* Ti-Ta-Rh compound TiTaRh$_2$ in P4/mmm: r²SCAN wavelength (dip in reflectance) 460 nm, reflectance (dip in reflectance) 51 %
* mercury hafnium chloride (Hg$_2$HfCl$_5$) in P$\bar{1}$: r2SCAN+rVV10 wavelength (dip in reflectance) 580 nm, reflectance (dip in reflectance) 12 %
* Sc-Ru-Pd-Ga compound Sc$_2$RuPdGa$_4$ in Amm2: r²SCAN wavelength (dip in reflectance) 540 nm, reflectance (dip in reflectance) 46 %
* lanthanum palladium platinum phosphide (La$_2$Pd$_2$Pt$_4$P) in I4/mmm: r²SCAN wavelength (dip in reflectance) 500 nm, reflectance (dip in reflectance) 42 %
* BaIrIn2 in Cmcm: r²SCAN wavelength (dip in reflectance) 470 nm, reflectance (dip in reflectance) 44 %
* scandium iridium boride (Sc$_3$IrB$_7$) in Cmcm: r²SCAN wavelength (dip in reflectance) 700 nm, reflectance (dip in reflectance) 40 %
* ScPTe in Pmm2: r2SCAN+rVV10 wavelength (dip in reflectance) 420 nm, reflectance (dip in reflectance) 39 %
* silver palladium oxide (AgPdO$_3$) in Cmmm: r²SCAN wavelength (dip in reflectance) 630 nm, reflectance (dip in reflectance) 37 %
* Ta-Be compound Ta$_2$Be$_{17}$ in R$\bar{3}$m: r²SCAN wavelength (dip in reflectance) 400 nm, reflectance (dip in reflectance) 44 %
* Ca-Rh-Ir-Ga compound CaRhIr$_2$Ga$_4$ in R$\bar{3}$m: r²SCAN wavelength (dip in reflectance) 440 nm, reflectance (dip in reflectance) 44 %
* copper tin arsenide (Cu$_5$SnAs) in P4/mmm: r²SCAN wavelength (dip in reflectance) 470 nm, reflectance (dip in reflectance) 43 %
* Hf-Pt-Zn compound HfPt$_2$Zn in Fm$\bar{3}$m: r²SCAN wavelength (dip in reflectance) 470 nm, reflectance (dip in reflectance) 26 %
* Ti-Au-Al compound TiAu$_6$Al$_2$ in Fmmm: r²SCAN wavelength (dip in reflectance) 410 nm, reflectance (dip in reflectance) 51 %
* Sc-Mo-Ru compound Sc$_5$MoRu$_6$ in Immm: r²SCAN wavelength (dip in reflectance) 410 nm, reflectance (dip in reflectance) 51 %
* Ba-Au-Sn compound BaAu$_6$Sn$_2$ in P4/mmm: r²SCAN wavelength (dip in reflectance) 690 nm, reflectance (dip in reflectance) 55 %
* uranium monoantimonide (USb) in Pm$\bar{3}$m: r2SCAN+rVV10 wavelength (dip in reflectance) 460 nm, reflectance (dip in reflectance) 42 %